Simulation summary

| Crystal | Space group | Functional | Result |
|---|---|---|---|
| VSbO₃ | R3̄ | r2SCAN+rVV10 | density 5.00 g/cm³; energy above competing phases 35 meV/atom; cohesive energy 5.32 eV/atom |
| Cd₃Ba₄O₄S₃ | R3m | r²SCAN | density 5.12 g/cm³; energy above competing phases 12 meV/atom; cohesive energy 4.26 eV/atom |
| VLiTe₂ | C2/m | r²SCAN | density 5.54 g/cm³; energy above competing phases 23 meV/atom; cohesive energy 3.48 eV/atom; states at Fermi level 0.31 per eV per atom |
| WOsLiO₆ | Pbcn | r2SCAN+rVV10 | density 8.21 g/cm³; energy above competing phases 46 meV/atom; cohesive energy 5.83 eV/atom |
| ZnNaP | P4/nmm | r²SCAN | density 3.56 g/cm³; energy above competing phases 21 meV/atom; cohesive energy 2.51 eV/atom |
| ordered Rb₀.₅Na₀.₅N₃ | C2/m | r²SCAN | density 2.21 g/cm³; energy above competing phases 29 meV/atom; cohesive energy 3.95 eV/atom |
| Zr₃Mg | Pm3̄m | r²SCAN | density 5.51 g/cm³; cohesive energy 4.65 eV/atom; states at Fermi level 0.96 per eV per atom |
| Fe₂Sr₂LiN₃ | C2/c | GGA-PBE | density 4.60 g/cm³; energy above competing phases -58 meV/atom; cohesive energy 4.39 eV/atom |
| Be₂MoNb₂ | P4/mbm | r²SCAN | density 7.31 g/cm³; energy above competing phases -10 meV/atom; cohesive energy 5.43 eV/atom; states at Fermi level 0.53 per eV per atom |
| SnNb₄B₄ | Immm | GGA-PBE | density 7.61 g/cm³; energy above competing phases 160 meV/atom; cohesive energy 6.79 eV/atom; states at Fermi level 0.48 per eV per atom |
| BeLi₄O₃ | Cccm | r²SCAN | density 2.19 g/cm³; cohesive energy 4.50 eV/atom |
| Mo₅SiP₂ | I4/mcm | GGA-PBE | density 8.38 g/cm³; energy above competing phases 115 meV/atom; cohesive energy 5.77 eV/atom; states at Fermi level 0.99 per eV per atom |